Simulation summary

t-HfO2, strained +5.4% in shear between [001] and [110] / DFT (LDA) / strain-induced change in total energy 3.649 meV atom⁻¹ / shear stress component 2.047 GPa